| Compound | Space group | Functional | Result | experimental value |
|---|---|---|---|---|
| SiC | Pbca, No. 61 | r2SCAN | density 3.09 g/cm³; energy above competing phases 91 meV/atom; cohesive energy 6.35 eV/atom | SiC (phase not stated): cohesive energy 6.34 eV per atom (bulk 3D crystal); SiC (α, P63mc): density 3.17 g/cm³ (ceramic, sintered with B and Al additions, about 99% dense) |
| Cu2NiFeO4 | P2/m | r2SCAN | density 5.85 g/cm³; energy above competing phases 53 meV/atom; cohesive energy 4.63 eV/atom; states at Fermi level 0.52 per eV per atom | - |
| Li₂PtBr₅ | P1̄, No. 2 | r2SCAN+rVV10 | density 5.15 g/cm³; cohesive energy 3.10 eV/atom | - |
| Mn₂TaVO₆ | R3, No. 146 | r2SCAN | density 6.60 g/cm³; energy above competing phases 31 meV/atom; cohesive energy 6.14 eV/atom | - |